| compound | symmetry | system | functional | remark | surface energy [J m⁻²] |
|---|---|---|---|---|---|
| C40 VSi2 | P6422 | (11-20) surface, 5.3 Å film | DFT-r2SCAN | - | 2.31 |
| SrSbO2Cl | P21/m, No. 11 | (010) surface plane, 4.2 Å film | DFT-HSE06 | - | 0.33 |
| Ba2MgSn6 | P-3m1 | (11-20) surface, 6.9 Å film | DFT-r2SCAN | - | 0.53 |
| PdPtSb2 | P-3m1, No. 164 | (10-10) surface plane, 14.3 Å film | r2SCAN+SOC | doubtful: it includes the strain energy of another functional's geometry | 0.67 |
| Sc3InGaN5 | Imm2, No. 44 | (010) surface plane, 4.5 Å film | DFT-PBEsol | - | 1.01 |
| Cd5S4Se | I-4 | (100) surface, 13.9 Å film | DFT-HSE06 | - | 0.74 |
| MgAgCu | P4/nmm, No. 129 | (100) surface plane, 7.6 Å film | DFT-HSE06 | doubtful: it includes the strain energy of another functional's geometry | 1.09 |
| Hf5In | P-62m | (10-10) surface, 14.1 Å film | DFT-PBEsol | - | 2.25 |
| MgLaNi2Ga2 | P-3m1, No. 164 | (11-20) surface plane, 4.2 Å film | DFT-r2SCAN | - | 1.22 |
| NbW2 | Cmmm, No. 65 | (100) surface plane, 9.5 Å film | PET-MAD-S 1.6 (machine-learned potential) | - | 3.61 |
| Sc2TiB6 | P6/mmm, No. 191 | (10-10) surface plane, 18.5 Å film | DFT-r2SCAN | - | 3.05 |
| La2Sb | P4/nmm, No. 129 | (101) surface plane, 4.1 Å film | r2SCAN+SOC | doubtful: it includes the strain energy of another functional's geometry | 0.94 |